First-principles data

| formula | space group | method | result |
|---|---|---|---|
| SrCa2CoF8 | No. 10 | r²SCAN+U | absolute value of the nuclear quadrupole coupling constant of calcium 0.789 MHz; highest pure quadrupole resonance frequency of calcium 0.168 MHz; electric field gradient V_zz at Co 3.91 ×10²¹ V/m²; asymmetry parameter of the electric field gradient at Co 0.17; absolute value of the nuclear quadrupole coupling constant of cobalt 39.7 MHz; highest pure quadrupole resonance frequency of cobalt 8.48 MHz |
| NaW2O5(AsO4) | P212121 | DFT (r2SCAN) | CBM effective mass 1.60 m₀ |
| TiNi2Zn | Fm-3m | DFT (r2SCAN) | spectral reflectance R(λ) at 450 nm 47 %; spectral reflectance R(λ) at 550 nm 58 %; spectral reflectance R(λ) at 633 nm 51 %; spectral reflectance R(λ) at 650 nm 50 % |
| LiCaN | No. 62 | r²SCAN + spin-orbit coupling | magnitude of the valence-band spin splitting 0.00 meV; spin-splitting parameter α of the valence band 0.00 eV Å; conduction-band spin splitting Δ_c 0.00 meV; conduction band spin splitting parameter α_c 0.00 eV Å |
| BaRhF5 | No. 19 | hybrid DFT (HSE06) | calculated band gap E_g 4.08 eV |
| Ba2Pd6PtSb | No. 12 | DFT (r2SCAN) | 5d-projected local density of states at the Fermi level per eV per barium atom 0.19; 4d-projected local density of states at the Fermi level per eV per palladium atom 0.27; 5d-projected local density of states at the Fermi level per eV per platinum atom 0.36; 5s-projected local density of states at the Fermi level per eV per antimony atom 0.036; 5p-projected local density of states at the Fermi level per eV per antimony atom 0.66 |
| RuPd3Pt12 | No. 123 | DFT (r2SCAN) | Ru spin moment magnitude (with SOC) 1.17 μ_B; Pd spin moment magnitude (with SOC) 0.06 μ_B; total spin moment (SOC included) 2.64 μB per formula unit |
| Mg3Zr | No. 123 | DFT (r2SCAN) | ρλ along the worst axis 44.3 ×10⁻¹⁶ Ω m² |
| RuZn7 | No. 225 | DFT (r2SCAN) | formation energy -0.09 eV/atom |
| Yb2Cu(BO3)2 | No. 12 | DFT (r2SCAN) | formation energy -2.65 eV/atom |
| Rb2CuCrS4 | No. 70 | r²SCAN+rVV10 | Cr–S nearest-neighbor distance 2.15 angstrom; Cu–S nearest-neighbor distance 2.27 angstrom; Rb–S nearest-neighbor distance 3.34 angstrom |
| ScCrRh4Al2 | P4/mmm | DFT (r2SCAN) | DOS at E_F 0.48 per eV per atom |
| Nb3Fe8Pt | No. 160 | DFT (r2SCAN) | Pt spin moment magnitude (with SOC) 0.22 μ_B; total spin moment (SOC included) 16.96 μB per formula unit |
| bismuth cobaltate (BiCoO3) | No. 62 | r²SCAN+U | elastic stiffness C11 253 GPa; elastic stiffness C12 129 GPa; elastic stiffness C13 123 GPa; elastic stiffness C22 244 GPa; elastic stiffness C23 112 GPa; elastic stiffness C33 254 GPa |
| Cs2CeSm2S6 | C2/m | r²SCAN+rVV10 shifted to the HSE06 gap | RI (λ = 589 nm, ⊥ ab plane) 2.14; n_a(589 nm) 2.40; b-axis refractive index at 589 nm 2.41 |
| MnRh4Zn3 | No. 47 | DFT (r2SCAN) | electric field gradient V_zz at Mn 0.88 ×10²¹ V/m²; asymmetry parameter of the electric field gradient at Mn 0.23; absolute value of the nuclear quadrupole coupling constant of manganese 7.02 MHz; highest pure quadrupole resonance frequency of manganese 2.08 MHz |